Computed values

Q: What does PBEsol give for Ir5 Mo1 [#65]?
A: The incompressibility is 370 GPa.

Q: What does PBEsol give for Mo1 Ni2 Ru1 [#139]?
A: The incompressibility is 277 GPa.

Q: What does MACE-MPA-0 (machine-learned potential) give for Al1 Ru1 Ti2 [#71]?
A: The incompressibility is 157 GPa.

Task: estimate the PBEsol result for Ca1 Li1 Sb1 [#129].
Answer: incompressibility 39 GPa

Task: estimate the r2SCAN result for ordered Hf0.5Zr0.5TiP [#107].
Answer: incompressibility 162 GPa

Q: What does PET-OMAD-S (machine-learned potential) give for Al1 B1 P2 [#8]?
A: The incompressibility is 110 GPa.

Q: What does r2SCAN give for Bi1 Li1 Zr1 [#129]?
A: The incompressibility is 36 GPa.

Task: estimate the HSE06 result for NaPd2 [Fd-3m].
Answer: incompressibility 83 GPa

Q: What does PET-OMAD-S (machine-learned potential) give for antifluorite Ca2Sn?
A: The incompressibility is 42 GPa.

Task: estimate the HSE06+D3(BJ) result for Ga4TeSe2S [Pm].
Answer: incompressibility 36 GPa

Task: estimate the r2SCAN result for Au1 Li1 Ni6 Pt4 [#139] (remark: doubtful).
Answer: incompressibility 186 GPa

Q: What does PET-MAD-S 1.6 (machine-learned potential) give for Cu1 Mo5 Nb1 Pt1 [#25]?
A: The incompressibility is 202 GPa.

Task: estimate the PBEsol result for Au1 Ge1 Hf4 N2 [#187].
Answer: incompressibility 188 GPa

Q: What does SevenNet-l3i5 (machine-learned potential) give for Cd1 Cl6 Na2 Pb1 [#146]?
A: The incompressibility is 23 GPa.

Task: estimate the PBEsol result for Au1 Sb2 Sn1 [#65].
Answer: incompressibility 72 GPa

Task: estimate the PBEsol result for Cu1 Ga2 Li1 Se4 [#121].
Answer: incompressibility 54 GPa